DFT results

a 2-atom Ti cluster on Si(100)-(2×1), with one H on each dimer atom, lowest form found, including any reaction with the surface / r2SCAN+rVV10 (remark: this method missed its lab check; an atom lies within the surface; it reacts with the surface, and a lower structure may well be missing) / −E_form per atom of the adsorbed cluster, relative to isolated adatoms (positive = stable) 0.40 eV